DFT results

GGA-PBEsol predicts that Ba substituting for La in Mg2LaTaO6 (R-3) (1 in 4) (remark: doubtful) has an energy of substitution of 4.49 eV. r2SCAN+rVV10 gives CaGa₂C₂ (P2/m) (remark: doubtful: it includes the strain energy of another functional's geometry) an E_form of 0.42 eV atom⁻¹. revPBE gives the (010) surface of Al5InAs6 (Cm) (6.1 Å film) an electron affinity of 4.81 eV. PBE+D3(BJ) predicts that substitutional zinc on the indium site (ZnIn) (site 3 of 4) in ordered InSe₀.₅S₀.₅ (P3m1) (on 1 of 16 sublattice sites) has a unit cell dimension a of 3.963 Å, a unit-cell edge length c of 15.99 Å, an average bond length at the dopant site (4 nearest neighbors) of 2.512 Å and a per-atom volume change ΔV/V_0 of -1.935 %. GGA-PBE gives the (001) CdIn₂ surface (C2/m) (15.2 Å thick) a work function Φ of 3.83 eV. LDA predicts that the (001) α-cristobalite silica surface (8.6 Å thick) has an electron affinity of 4.54 eV. Measurements on SiO2 (amorphous) find an electron affinity of 0.9 eV (300 K, approximate). GGA-PBEsol gives ordered Al₀.₄In₀.₄Ga₀.₂As (Pm) a volume per atom of 24.8 Å³/atom. GGA-PBE gives the (001) NaO₃Br surface (P2₁3) (13.3 Å thick) an electron affinity of 2.09 eV. MS2 predicts that a neutral missing titanium atom (VTi) (site 1 of 2) in BaSr₂Ti₃O₉ (P3̄m1) (cell size N_atoms = 30) has a total spin moment per cell of 4 Bohr magnetons and a highest spin moment of any atom of 0.558 Bohr magnetons. PET-MAD-S 1.6 (machine-learned potential) gives TaW₂MoN₄ (P3m1) (remark: without LO-TO splitting) an ω_max(Γ) of 563 cm⁻¹. r2SCAN+D3(BJ) gives ZrSnS₄ (P2/m) a volume per atom of 23.0 Å³/atom. revPBE predicts that substitutional cadmium on the lithium site (CdLi) in ScLiSn (F4̄3m) (on 1 of 8 sublattice sites) (remark: doubtful: it includes the strain energy of another functional's geometry) has an energy of substitution of 0.40 eV.